Task: estimate the HSE06 result for CeBr2F [R3m].
Answer: computed VBM–CBM gap 4.26 eV